crystal	symmetry	case	functional	remark	DOS within ~0.4 eV of EF [states/eV per atom]
Nb1 S2 Se2 W1	P3m1	neutral S_W center, 24-atom supercell	vdW-DF-cx	-	0.548
Ga1 Pt1	P213	-	r2SCAN	doubtful	0.196
Co1 Pd1 Si4	P4/mmm	Cu_Co center, 25% Cu doping	PBE	-	0.297
Sn4S5TeSe2	Cm	Sb substituting for S (site 4 of 4), 1 in 10	PBEsol	-	0.226